PBEsol run on Ta2MoMn (P4/mmm), (110) surface, 6.6 Å film finished: electron work function = 4.70 eV
mBEEF run on MgNbZn2 (P4/mmm), (110) surface, 4.1 Å film finished: electron work function = 3.70 eV
PBEsol run on NiPd5 (#155), (10-10)-oriented surface, 8.1 Å thick film finished: electron work function = 4.84 eV
HSE06 run on alpha-Np, (001)-oriented surface, 3.5 Å thick film finished: electron work function = 3.07 eV
r²SCAN run on Ag4Pd5 (#139), (100)-oriented surface, 12.6 Å thick film finished: electron work function = 4.53 eV
rev-vdW-DF2 run on MnP-type GeNi, (100)-oriented surface, 10.6 Å thick film finished: electron work function = 4.84 eV
r²SCAN+rVV10 run on Sc6IrCo5 (Cmmm), (010) surface, 19.7 Å film finished: electron work function = 4.11 eV
BEEF-vdW run on Au3MgZn4 (#12), (010)-oriented surface, 9.1 Å thick film finished: electron work function = 4.39 eV
LDA run on Sc2Zn (#139), (100)-oriented surface, 9.8 Å thick film finished: electron work function = 3.48 eV
WC run on Au8Ag3, (100) film, about 13 Å thick ({510} on the underlying cubic axes) finished: electron work function = 4.72 eV
vdW-DF2 run on RuIr3Co (C2/m), (001) surface, 10.1 Å film finished: electron work function = 5.19 eV
rVV10 run on NbSeTe (#160), free-standing 2D crystal, 3 monolayers (remark: doubtful) finished: electron work function = 5.41 eV
optB88-vdW run on AuBaGa2Mg (#44), (010)-oriented surface, 11.4 Å thick film finished: electron work function = 3.61 eV
PBEsol run on A-type O3Sm2, (0001)-oriented surface, 17.3 Å thick film finished: electron work function = 4.68 eV [experiment: O3Sm2 (phase not stated): work function = 2.8 eV (thermionic)]
r²SCAN run on NiSe (#166), free-standing 2D crystal, 4 monolayers finished: electron work function = 4.85 eV
PBEsol run on AuCa3Ge2In3 (#189), (10-10)-oriented surface, 19.0 Å thick film finished: electron work function = 3.20 eV